{"compound": "HfSe3(10-1)/BaSnO3(110) interface", "method": "r2SCAN+rVV10", "work per unit area to separate the interface into two free surfaces [J/m2]": 0.836, "shortest film–substrate distance [Å]": 2.10, "interface dipole Δ [eV]": 0.543}